With r2SCAN+rVV10, we obtain for N2 adsorbed on hydroxylated bixbyite In2O3(111), with 3.4 bridging OH per nm² (coverage 0.56 per nm², intact) a shortest N-In bond length between adsorbate and surface of 2.81 Å and a largest adsorption-induced change in N-N bond length of 0.000 Å.